formula	symmetry	case	functional	ΔE vs. the undeformed cell [meV atom⁻¹]	average in-plane normal stress (+ tensile, − compressive) [GPa]
Co₃FeNi₃Pt	P4mm	-1.5% (001) biaxial strain, out-of-plane dimension fixed	PET-OMat-S (machine-learned potential)	6.870	-6.397